- CdSn2PbTe4 (Pmm2), at the lattice parameters of PbSn2ZnTe4: mBEEF density of states within about 0.2 eV of the Fermi level 0.095 states/eV per atom
- Mg2GaO4 (I4/mmm), on the lattice of Mg2AlO4: optPBE-vdW density of states within about 0.2 eV of the Fermi level 0.718 states/eV per atom
- BiInS2 (R-3m): WC density of states within about 0.2 eV of the Fermi level 0.141 states/eV per atom, shear modulus (Hill average) 17.48 GPa, Young's modulus (Hill average) 47.98 GPa, elastic constant C11 86.20 GPa, elastic constant C12 38.45 GPa, elastic constant C13 34.02 GPa
- Nb3CrN3 (Immm): GGA-PBEsol density of states within about 0.2 eV of the Fermi level 0.486 states/eV per atom, spin polarisation near the Fermi level 20.37 %, largest spin moment on one atom 0.798 μB
- TaS2 (P4_2/mnm): LDA (VWN) density of states within about 0.2 eV of the Fermi level 0.464 states/eV per atom
- Al2PdBr4Cl2 (I4/mmm), at the lattice parameters of PdTl2Br4Cl2: GGA-PBEsol density of states within about 0.2 eV of the Fermi level 0.256 states/eV per atom
- GaCu6Sb (Pmm2), shear strain of +4.5% between the [001] and [100] directions: PBEsol+D3 density of states within about 0.2 eV of the Fermi level 0.270 states/eV per atom
- ZnSc3 (Pm-3m): optPBE-vdW density of states within about 0.2 eV of the Fermi level 1.555 states/eV per atom, mean Fermi velocity 1.660 10⁵ m/s, shear modulus (Hill average) 33.68 GPa, Young's modulus (Hill average) 85.00 GPa, elastic constant C11 95.40 GPa, elastic constant C12 41.58 GPa
- CuCo2W (I4/mmm): optB86b-vdW density of states within about 0.2 eV of the Fermi level 0.553 states/eV per atom, mean Fermi velocity 3.906 10⁵ m/s
- PbMg4 (P-3m1): PBEsol+D3 density of states within about 0.2 eV of the Fermi level 0.368 states/eV per atom
- Co2Pt (Cmcm), -2.4% uniaxial strain along [100]: HSE06 hybrid DFT density of states within about 0.2 eV of the Fermi level 0.321 states/eV per atom, spin polarisation near the Fermi level -20.75 %, largest spin moment on one atom 2.225 μB
- Cu4PtAl3 (P2/m): r2SCAN meta-GGA density of states within about 0.2 eV of the Fermi level 0.274 states/eV per atom